Computed values

gas-phase reaction P(vinyl)Cl2 → PCl2 + vinyl by PBE0-D3(BJ) (remark: not checked against measurements) -> bond dissociation enthalpy at 298 K 318.9 kJ/mol, reaction entropy at 298 K and 1 bar 178 J/(mol K)
gas-phase dissociative electron attachment e⁻ + GeCl3(acac) → GeCl2(acac)⁻ (rearranged) + Cl, acac: acetylacetonato by B2GP-PLYP-D3(BJ)//ωB97X-D3(BJ) (remark: not checked against measurements) -> thermochemical threshold energy at 0 K 0.14 eV
the gas-phase reaction CH3CH(CH3)NCHCHNH → CH3CHCH3 + NHCHCHN by a collision-limit estimate on ωB97M(2)//PBE0-D3(BJ) with Lindemann falloff (remark: not checked against measurements) -> log10 of an upper bound on the rate constant in s⁻¹ (300 °C, in 100 Pa of N2) -9.7
m-ZrO2 (001) slab in vacuum (P21/c, 6 cation layers), substitutional NH on O sites, 1 per side per 27 Å² cell by one-shot HSE06 on r2SCAN+rVV10 orbitals and geometries (remark: not checked against measurements; sensitive to the arrangement of H; the k-mesh can miss a band edge) -> ionisation energy (mean of both faces) 6.11 eV, electron affinity (mean of both faces) 2.04 eV, calculated band gap (counting any surface states) 4.07 eV
gaseous CH2FCHF, name: 1,2-difluoroethyl radical by ωB97X-D3(BJ) -> shortest C-F bond length 1.338 Å, longest C-F bond length 1.409 Å, C-C distance 1.470 Å, shortest C-H bond length 1.084 Å, longest C-H bond length 1.093 Å
interstitial oxygen in amorphous InGaZnO4 quenched at 3 K/ps, at a site where it rests at charge 0 as a peroxide ion, with O bonded to Ga at 2.04 Å, Zn at 2.13 Å, In at 2.27 Å, and O bonded to In at 2.16 Å, In at 2.20 Å, Fermi level at the conduction band minimum, against ½O2 by r²SCAN (remark: a learned potential made the glass; not checked against measurements, and a related check on crystals missed; one site in one model; includes a lasting rearrangement of the glass) -> formation energy (charge 0) 0.49 eV
MoS2 multilayer with 3 layers ordered AbA, CaC, AbA from bottom to top, site order bottom to top, uppercase = anion, symmetric double-gate doping, T_el = 300 K, fixed ions, ΔV = V_vac(top) − V_vac(bottom), each extrapolated to the midplane of the outermost atoms by r2SCAN+rVV10 (remark: this method missed its lab check) -> electrostatic potential step with 3×10¹³ holes per cm² 0.0 mV, electrostatic potential step with 1×10¹³ holes per cm² 0.0 mV, electrostatic potential step with 0.3×10¹³ holes per cm² 0.0 mV, electrostatic potential step with no carriers 0.0 mV, electrostatic potential step with 0.3×10¹³ electrons per cm² 0.0 mV, electrostatic potential step with 1×10¹³ electrons per cm² 0.0 mV
pristine Ru(0001) against a methylated amorphous SiO2 model of SiOCH bearing 2.8 Si-CH3 and 1.4 OH groups per nm², initial uptake of tricarbonyl(trimethylenemethane)ruthenium after the inhibitor acetic acid (100 Pa; a full layer wherever it stays), precursor pressure of 10 Pa by transition-state theory on rev-vdW-DF2//r2SCAN+rVV10 (no better than guessing on published processes) (remark: this method missed its lab check on sticking probabilities; first steps on ideal surfaces, not a film's selectivity; one patch of a glass that a learned potential made; the slab may have a lower form; this approach missed its lab check on selectivity; uptake on Ru(0001) is rough; uptake on SiOCH may be too high) -> log10 of the uptake rate on Ru(0001) over that on SiOCH (150 °C) -8.9, log10 of the uptake rate on Ru(0001) over that on SiOCH (250 °C) -7.3, log10 of the uptake rate on Ru(0001) over that on SiOCH (350 °C) -6.2
t-phase Hf0.5Zr0.5O2 (P42/nmc) with 6.25% Al (cation-site basis) and 1.56% compensating O vacancies (O-site basis), +1% biaxial strain relative to the polar phase's (111) plane, lowest-energy orientation for this phase, one Hf15Zr15Al2O63 SQS cell by r2SCAN+rVV10 (remark: not checked against measurements; the tetragonal cell is distorted, and is tetragonal only on average) -> mean optical permittivity 4.79
HfO2:Ca (Pca2₁, 3.12% cation-site substitution, 1.56% of O sites vacant for charge balance), film orientation (111), biaxial strain -1%, one Hf31CaO63 SQS, switching path: uniform, polar ↔ spacer layer swap by GGA-PBEsol (remark: the same calculation in r2SCAN+rVV10 missed its lab check; real films switch at far lower fields) -> intrinsic coercive field from the path's steepest slope (forward) 13.7 MV/cm, intrinsic coercive field from the path's steepest slope (backward) 12.0 MV/cm
clean AlAs(110), reaction Te (adatom) + As (top layer) → Te (top layer) + As (adatom) (an adatom's exchange into the top layer), 1.36 nm² cell by rev-vdW-DF2//r2SCAN+rVV10 (remark: not checked against measurements) -> reaction energy 0.03 eV
a-In-Zn-O (cation ratio In:Zn = 1:1), O atom (bonded to 2 In and 2 Zn at 1.92 to 2.13 Å), sample 2, generated by quenching, no defect introduced by r2SCAN with semicore states (remark: such values missed their lab check; a learned potential made the glass) -> quadrupole coupling C_Q of ¹⁷O 1.48 MHz
greenockite (cadmium monosulfide), C interstitial by r2SCAN+rVV10 with HSE06 band edges (remark: a lower state may be missing; a charge may not be stable) -> highest stable charge 4 e
intermediate INT1 of aqueous-phase Si–N bond scission by OH⁻ in the Si3N4 model cluster SiF3-NHSiH3, 3 further explicit waters, etchant at 1 mol/L, associative path; at this point: adduct by ωB97M-V/SMD//B3LYP-D4 -> Si-N Wiberg bond order (bond to the leaving group) 0.73, intrinsic atomic orbital charge on the central Si 1.95 e, intrinsic atomic orbital charge on the leaving N -1.19 e, Si-O Wiberg bond order (new bond) 0.69
Hf0.5Zr0.5O2 in the orthorhombic Pbcn structure with 6.25% Lu on the cation sublattice and 1.56% charge-compensating vacancies on the O sublattice, zero external stress, random alloy modelled by one Hf15Zr15Lu2O63 SQS by r2SCAN+rVV10 -> volume per cation site 36.63 Å³
Si(100) (2×1) reconstructed surface with every dimer atom capped by one Cl, reaction GeH4 → GeH3* + H* (opening one of the surface's Si-Si bonds), 1.18 nm² supercell, gas pressure 10 Pa by transition-state theory on optB88-vdW//r2SCAN+rVV10 (remark: r2SCAN+rVV10 missed its lab check on sticking probabilities; an approximate top, which may be no true saddle) -> log10 of the rate constant of the reaction from the adsorbed state in s⁻¹ (250 °C) -7.9